Simulation summary

* monoclinic Pb₃Sn₃S₂Se₄ [C2]: PBEsol (remark: doubtful: the cell and its end members may not have kept one structure) energy relative to the composition-weighted average of Pb₃SSe₂ and Sn₃SSe₂ in their Immm forms 1.856 meV atom⁻¹